First-principles data

At the r2SCAN+rVV10 level, C14H9LaN2O10 in #2 shows an electron effective mass of 6.50 m_e.
According to HSE06 hybrid DFT, NaIn2UCl6 in R3 has a computed least direct gap of 2.70 eV.
According to r2SCAN meta-GGA, AcTc2O8Br in C2/m has an electrons per atom (filled shells, O 2p) of 4.6, a band centre from the valence band top (filled shells, O 2p) of -2.94 eV, an electrons per atom (filled shells, Br 4p) of 5.3 and a band centre from the valence band top (filled shells, Br 4p) of -0.28 eV.
At the r2SCAN + SOC level, Hg4GeS6 in Cc shows a valence spin splitting of 10 meV, a valence spin splitting coefficient α of 0.40 eV Å, a conduction spin splitting of 0.00 meV and a conduction spin splitting coefficient α of 0.12 eV Å.
At the r2SCAN meta-GGA level, Sc2Pd3Ga5 in #36 shows a volume of 16.7 Å³/atom.
At the r2SCAN meta-GGA level, Y4Mg3Ni2 in #10 shows a states at the Fermi level of 0.70 per eV per atom.
According to r2SCAN meta-GGA, MgBe13 in Fm-3c has a shear modulus of 107 GPa, a Young's modulus of 237 GPa, a Poisson ratio of 0.11, a density of 1.83 g/cm³, a hydrostatic bulk modulus of 102 GPa and a universal anisotropy index of 0.48. When MgBe13 (Fm-3c) is measured, the density is 1.788 g/cm³ (X-ray density).
At the HSE06 hybrid DFT level, PTeO5 in #62 shows a computed band gap of 0.00 eV.
According to r2SCAN meta-GGA, Na2ErPuO6 in #148 has a net moment without 4f moments of 0.00 μB per formula unit.
At the r2SCAN meta-GGA level, CeScSe3 in #63 shows a field gradient Vzz (Sc) of -1.60 ×10²¹ V/m², a field gradient's asymmetry (Sc) of 0.26, a quadrupole coupling size (Sc) of 8.51 MHz and a highest NQR line (Sc) of 1.81 MHz.
At the r2SCAN meta-GGA level, CaIr2ZnSi in #129 shows a nearest neighbours (Ir–Si) of 2.32 Å, a nearest neighbours (Ir–Zn) of 2.55 Å and a nearest neighbours (Ca–Ir) of 3.06 Å.
According to r2SCAN meta-GGA, BaTe4O9 in C2/c has an electrons per atom (filled shells, Ba 5p) of 5.9, a band centre from the valence band top (filled shells, Ba 5p) of -10.62 eV, an electrons per atom (filled shells, Te 5s) of 1.4, a band centre from the valence band top (filled shells, Te 5s) of -8.24 eV, an electrons per atom (filled shells, Te 5p) of 1.9 and a band centre from the valence band top (filled shells, Te 5p) of -4.36 eV.